Within rev-vdW-DF2, the reaction CH3C(CH2)C(CH2)(CH3)O* → dmbd* + O* on Ru(0001) (dmbd: 2,3-dimethylbutadiene) (remark: this method missed its lab check) is found to have an E_TS − E_IS, with the adsorbed reactant as initial state of 0.40 eV.

A Ga atom (bonded to 4 O; 3.61 Å from the defect) at interstitial H (charge -1; as H on metal; nearest metals In at 1.7 Å, Ga at 1.9 Å, Ga at 2.9 Å, In at 3.4 Å and In at 3.5 Å) in a-InGaZnO4 was studied in LAK on r²SCAN geometries (remark: such values missed their lab check; a learned potential made the glass; usually not the lowest form at this charge; the sign means little, as η is near 1), where its ⁷¹Ga NMR quadrupolar coupling parameter C_Q equals 16.2 MHz.